First-principles data

HSE06 run on AlB3N3As [Pmm2], using the AlB3N3P cell parameters finished: calculated smallest valence-to-conduction band gap at the same k-point = 1.641 eV
PBE run on V3NiAl2C [Fd-3m] finished: unit-cell parameter a = 11.06 angstrom
PBE run on Bi2O2Se [I4/mmm], at a pressure of 1.5 GPa finished: wavenumber of the lowest-lying optical phonon at the Brillouin zone centre (negative if imaginary) = 42.04 1/cm
PBE run on BiScO3 [R3m], at a pressure of 5 GPa (remark: doubtful: it includes the strain energy of another functional's geometry) finished: ΔH relative to R3c = 57.16 meV atom⁻¹